Calculated properties

Task: estimate the GGA-PBE result for the (11-20) surface of BaAg2S2 in P-3m1 (6.6 Å film).
Answer: surface energy γ 0.4 J m⁻²